DFT results

Si, complex formed by a substitutional boron impurity and a substitutional gold impurity, q = +1, C3v | PBEsol at r²SCAN's lattice | mean distance from B to 3 Si neighbours (for the defect's B, 64-site cell, one k-point): 2.051 Å